{"formula": "CoAuGa3", "sg": "P3m1", "xc": "LDA", "DOS near E_F (about ±0.2 eV) [states/eV per atom]": 0.257}
{"formula": "Li2PbTiSe4", "sg": "Pmm2", "xc": "GGA-PBE", "DOS near E_F (about ±0.2 eV) [states/eV per atom]": 0.249}